Computed values

We ran r²SCAN+U with HSE06's shift on amorphous TiO2-La2O3-Bi2O3 (26.4 mol% La2O3 and 16.4 mol% Bi2O3, balance TiO2) (remark: a learned potential made the glass) and found that its theoretical Tauc gap is 3.972 eV and its refractive index at a wavelength of 633 nm is 2.241.
We ran r²SCAN with HSE06's shift on amorphous Se47Te34As19 and found that its theoretical Tauc gap is 1.164 eV and its refractive index at a wavelength of 1550 nm is 3.188.
When amorphous B2O3/La2O3-doped SiO2 (15.9 mol% B2O3 and 6.1 mol% La2O3) is calculated with r²SCAN+U with HSE06's shift (remark: a learned potential made the glass), the theoretical Tauc gap is 6.815 eV and the refractive index at a wavelength of 633 nm is 1.530.
When amorphous Te69As20Sb11 is calculated with r²SCAN with HSE06's shift (remark: a learned potential made the glass; this method failed a lab check: Tauc gap, between like materials), the theoretical Tauc gap is 0.674 eV.
We ran r²SCAN with HSE06's shift on amorphous Te65As23Sn12 (remark: a learned potential made the glass; this method failed a lab check: Tauc gap, between like materials) and found that its theoretical Tauc gap is 0.434 eV.
We ran r²SCAN with HSE06's shift on amorphous Sb60Se34Ge6 (remark: a learned potential made the glass; this method failed a lab check: Tauc gap, between like materials) and found that its theoretical Tauc gap is 0.427 eV.
We ran r²SCAN with HSE06's shift on amorphous Sb39Ge19Te24Se18 (remark: a learned potential made the glass; this method failed a lab check: Tauc gap, between like materials) and found that its theoretical Tauc gap is 0.422 eV.
We ran r²SCAN with HSE06's shift on amorphous Te86As7Sb7 and found that its theoretical Tauc gap is 0.687 eV.
We ran r²SCAN with HSE06's shift on amorphous Te59Ge35Sb6 (remark: a learned potential made the glass; this method failed a lab check: Tauc gap, between like materials) and found that its theoretical Tauc gap is 0.350 eV.
We ran r²SCAN+U with HSE06's shift on amorphous Bi0.59La0.41O1.5 (remark: a learned potential made the glass) and found that its theoretical Tauc gap is 3.150 eV and its refractive index at a wavelength of 633 nm is 2.247.
When amorphous Sb56Te44 is calculated with r²SCAN with HSE06's shift (remark: a learned potential made the glass; this method failed a lab check: Tauc gap, between like materials), the theoretical Tauc gap is 0.487 eV.
We ran r²SCAN with HSE06's shift on amorphous Se34Ge31Sb30S5 (remark: a learned potential made the glass; this method failed a lab check: Tauc gap, between like materials) and found that its theoretical Tauc gap is 0.657 eV.